{"compound": "surface reaction HCOOH* + I* ⟶ HCOO* + HI* on the Mo(111) slab", "method": "harmonic transition-state theory on r2SCAN+rVV10//rev-vdW-DF2", "remark": "the same calculation in rev-vdW-DF2 missed its lab check on barriers", "log10 of the forward rate constant in s⁻¹ (200 °C, per site at unit coverages)": -2.5, "log10 of the forward rate constant in s⁻¹ (300 °C, per site at unit coverages)": 0.2, "log10 of the forward rate constant in s⁻¹ (400 °C, per site at unit coverages)": 2.0, "log10 of the backward rate constant in s⁻¹ (300 °C, per site at unit coverages)": 12.0}
{"compound": "cyclo[C(CH(CH3)2)CHCHC(CH3)(O)CHCH]* → cyclo[C(C(CH3)2)CHCHC(CH3)(O)CHCH]* + H* on Ru(10-11)", "method": "harmonic transition-state theory on RPBE//rev-vdW-DF2", "log10 of the forward rate constant in s⁻¹ (200 °C)": 8.8, "log10 of the forward rate constant in s⁻¹ (300 °C)": 9.4, "log10 of the forward rate constant in s⁻¹ (400 °C)": 9.9, "log10 of the backward rate constant in s⁻¹ (300 °C, per site at unit coverages)": 8.0}
{"compound": "the reaction CH3CNHCH* → CH3CNHC* + H* on Rh(111)", "method": "harmonic transition-state theory on optB88-vdW//rev-vdW-DF2", "remark": "the same calculation in rev-vdW-DF2 missed its lab check on barriers", "log10 of the forward rate constant in s⁻¹ (200 °C)": 6.2, "log10 of the forward rate constant in s⁻¹ (300 °C)": 7.5, "log10 of the forward rate constant in s⁻¹ (400 °C)": 8.4, "log10 of the backward rate constant in s⁻¹ (300 °C, per site at unit coverages)": 8.2}
{"compound": "reaction AlH2(acac)* → AlH(acac)* + H* on Ir(111)", "system": "acac: acetylacetonate", "method": "harmonic transition-state theory on rev-vdW-DF2", "remark": "this method missed its lab check on barriers; a bond is so stretched that an adsorbate may be little more than its pieces", "log10 of the forward rate constant in s⁻¹ (200 °C)": 12.9, "log10 of the forward rate constant in s⁻¹ (300 °C)": 13.0, "log10 of the forward rate constant in s⁻¹ (400 °C)": 13.0}